- Sr₂Ni₄SnAs₃ (P4̄m2, no. 115), Bi_Sn defect, on 1 of 4 sublattice sites: hybrid DFT (HSE06) average DOS within approximately ±0.4 eV of the Fermi level 0.428 states/eV per atom
- BaZn₂Sb₂, (100) film, around 13 Å in thickness, indices relative to the ordered structure's axes, outermost Zn exchanged for Cu: hybrid DFT (HSE06) work function Φ 3.83 eV
- LaRh2CoGa4 (R-3m), (11-20) surface, 4.2 Å film: DFT-PBEsol work function Φ 3.92 eV
- NaMgSb (P4/nmm), (101) surface, 11.8 Å film: r²SCAN+D4 conduction band minimum below the vacuum level 3.94 eV
- WCu₄Al₃, (110) film, thickness ~8 Å, Pt replacing the outermost Al atoms: DFT (r2SCAN) work function Φ 4.78 eV
- Ga₄Al₂P₃Sb₃ (Pm, no. 6), B_Ga defect (next to 1 P and 3 Sb), on 1 of 8 sublattice sites: DFT (r2SCAN) ΔE_sub 1.17 eV
- CrNiP (Pnma), (010) surface, 5.2 Å film: DFT-PBEsol (remark: not the ground state) work function Φ 4.75 eV
- HfCo2B2 (I4/mmm), (100) surface, 6.8 Å film: DFT-PBEsol surface energy per unit area 3.59 J/m2
- MgPbSe₂ (C2/m, no. 12), (100) surface, 16.2 Å thick layer: rVV10 conduction band minimum below the vacuum level 3.74 eV
- Rb₂NbCl₆ (Fm3̄m, no. 225), S_Cl defect, on 1 of 24 sublattice sites: r²SCAN+D3(BJ)-ATM ΔE_sub 0.60 eV
- TaMo2Si6 (C2/m), (001) surface, 9.0 Å film: DFT-PBEsol theoretical band-gap energy 0.00 eV
- La2YRhPd2Sn3 (Amm2), (010) surface, 19.6 Å film: DFT (r2SCAN) average DOS within approximately ±0.2 eV of the Fermi level 0.452 states/eV per atom